Simulation summary

- Mn2CoAl (F-43m), Rh substituting for Co, 1 in 8: TM (remark: doubtful: it includes the strain energy of another functional's geometry) ΔE_sub -0.64 eV
- Cd₂Hg₂SeTe₃ (Pmm2), point defect Au_Hg, 1 in 8: PBEsol ΔE_sub 0.77 eV